DFT results

compound & system & theory & remark & result \\
\hline
CHCHCHCHCHO(ads) on Ru(0001) & - & RPBE//rev-vdW-DF2 & the same calculation in rev-vdW-DF2 missed its lab check & E$_{f}$ [CH$_{4}$(g)/H$_{2}$O(g)/H$_{2}$(g) reference] 6.27 eV \\
MoO(OH)I$_{2}$(ads) on Mo(321) & - & optB88-vdW//rev-vdW-DF2 & the same calculation in rev-vdW-DF2 missed its lab check; a bond is so stretched that an adsorbate may be little more than its pieces; some starts fell apart, so it may be short-lived & formation energy relative to Mo(s), HI(g), H$_{2}$O(g) and H$_{2}$(g) -7.84 eV \\
+2 charge state of the peroxide created when holes self-trap in an amorphous InGaZnO$_{4}$ model cooled at 270 K/ps & on atoms within a few Å of an O site at the top of the valence band, originally bonded to Zn at 1.84 Å, Ga at 1.89 Å, Zn at 1.92 Å, Fermi level at the conduction band minimum, against the perfect film & HISS & a learned potential made the glass; not checked against measurements, and a related check on crystals missed; one site in one model & energy required to form the defect in charge state +2 4.33 eV \\